The recoil ejection of Ti from the surface of bare C54-TiSi2(001) (Ti launched straight out along the surface normal, E_recoil = 7.239 eV, 2×Ti-Ti + 8×Ti-Si bonds, 0.07 Å under the highest atom, A = 1.57 nm², T = 0 K, one run) was studied in r2SCAN molecular dynamics, where its Ti height change z(9.79 fs) − z(0) equals 0.52 Å, its Ti height change z(20.92 fs) − z(0) equals 1.05 Å, its Ti height change z(33.46 fs) − z(0) equals 1.59 Å, its Ti height change z(45.49 fs) − z(0) equals 2.03 Å, its Ti height change z(62.5 fs) − z(0) equals 2.56 Å and its Ti height change z(79.49 fs) − z(0) equals 3.00 Å.